Relaxed structures from a DFT study of the reaction SiH3CH3* → CH3* + SiH3* on Si-terminated TaSi2(10-12) precovered with 3.9 N(CH3)2 per nm²

They can include metastable forms and reference structures, such as a clean host or a free molecule. Learned potentials proposed many of the starting structures, and made any amorphous part.

A slab (C12H36N6Si60Ta27), relaxed in rev-vdW-DF2 with the first 45 atoms held:
141
Lattice="14.3049 0 0 -4.6427 10.6756 0 0 0 25" pbc="T T F"
Si 10.787 1.638 6
Si 6.519 2.264 6.038
Si -0.298 5.197 6
Si 9.74 5.822 6.038
Si 2.923 8.755 6
Si -1.344 9.381 6.038
Si 13.721 0.529 6.488
Si 2.636 4.087 6.488
Si 5.857 7.646 6.488
Ta 8.317 0.564 6.88
Si 4.068 1.101 6.86
Ta 11.538 4.123 6.88
Si 7.289 4.66 6.86
Ta 0.454 7.681 6.88
Si 10.509 8.218 6.86
Ta 0.257 3.004 7.31
Ta 3.478 6.563 7.31
Ta 6.698 10.121 7.31
Ta 1.67 0.107 7.74
Ta 4.891 3.665 7.74
Ta 8.112 7.224 7.74
Si 9.069 3.049 7.759
Si -2.015 6.607 7.759
Si 1.205 10.166 7.759
Si 12.182 1.921 8.132
Si 1.098 5.48 8.132
Si 4.319 9.038 8.132
Si 6.761 2.045 8.581
Si 2.493 2.671 8.62
Si 9.981 5.604 8.581
Si 5.714 6.229 8.62
Si -1.103 9.162 8.581
Si 8.935 9.788 8.62
Si 9.695 0.936 9.069
Si -1.389 4.494 9.069
Si 1.831 8.053 9.069
Si 0.042 1.508 9.442
Si 3.263 5.067 9.442
Si 6.483 8.625 9.442
Ta 4.291 0.971 9.461
Ta 7.512 4.53 9.461
Ta 10.733 8.088 9.461
Ta 10.536 3.411 9.891
Ta -0.548 6.97 9.891
Ta 2.672 10.528 9.891
Ta 11.956 0.513 10.258
Si 5.068 3.445 10.345
Ta 0.888 4.069 10.293
Si 8.288 7.004 10.34
Ta 4.091 7.619 10.26
Si -2.815 10.57 10.368
Si 8.167 2.323 10.678
Si 11.395 5.889 10.681
Si 0.287 9.456 10.686
Si 1.694 6.633 11.132
Si 4.906 10.205 11.131
Si 12.794 3.102 11.156
Si 2.662 2.423 11.329
Si 5.898 5.978 11.266
Si 9.128 9.562 11.291
Si 5.621 1.359 11.761
Si 8.841 4.921 11.775
Si -2.222 8.49 11.805
Ta 3.471 4.969 11.99
Ta 6.671 8.533 11.98
Ta 0.219 1.407 12.052
Si 10.384 1.897 12.104
Si -0.694 5.444 12.141
Si 2.548 8.987 12.082
Ta 3.352 0.207 12.507
Ta 6.567 3.771 12.487
Ta 9.724 7.356 12.515
Si 12.117 0.38 12.822
Ta 7.907 0.876 12.798
Ta 11.137 4.424 12.754
Ta 0.11 7.948 12.811
Si 1.082 3.95 12.916
Si 4.308 7.461 12.853
Si 4.172 2.805 13.237
Si 7.352 6.347 13.2
Si -3.763 9.864 13.332
Si -2.212 6.722 13.505
Si 1.131 10.251 13.519
Si 8.978 3.158 13.552
Si 5.01 9.863 13.554
Si 12.792 2.718 13.814
Si 2.061 6.457 13.754
N 3.665 1.646 14.592
N 6.792 5.24 14.562
H 4.695 5.586 14.584
N 9.641 8.664 14.564
H 7.847 9.859 14.611
H 1.571 1.989 14.664
N -1.001 7.352 14.798
H -0.442 5.307 15.091
H 5.724 1.556 15.187
H 8.824 5.034 15.216
C 8.374 9.104 15.194
H -1.607 9.365 15.159
C 2.396 1.722 15.33
C 5.536 5.5 15.277
H 7.692 8.242 15.298
H -3.114 7.46 15.438
N 2.43 6.361 15.481
H -0.098 0.883 15.61
C 4.72 1.509 15.626
N 12.838 2.469 15.551
H 2.715 4.304 15.585
C 7.804 5.031 15.623
H 2.417 8.463 15.61
C -0.655 6.212 15.678
C 10.285 7.989 15.714
C -1.088 8.544 15.672
H 2.182 0.736 15.778
H 11.368 3.946 15.838
H 5.602 6.427 15.881
H -0.066 8.877 15.909
H 5.341 4.655 15.958
H 7.628 4.065 16.127
H 9.584 7.236 16.109
H 4.61 0.551 16.162
H 2.454 2.454 16.154
C 2.583 7.58 16.249
H 8.575 9.523 16.192
C -0.647 1.54 16.295
C 2.542 5.153 16.257
H 0.225 6.466 16.278
H 4.619 2.331 16.361
C 11.944 3.214 16.424
H 7.722 5.839 16.375
H -1.502 6.004 16.358
H 10.502 8.711 16.522
H -1.603 8.306 16.62
H 3.604 7.659 16.674
H 0.082 2.07 16.942
H 11.227 2.535 16.925
H 1.626 4.936 16.852
H 13.032 0.911 16.958
H 3.384 5.21 16.973
H 1.869 7.632 17.1
H 12.513 3.747 17.211
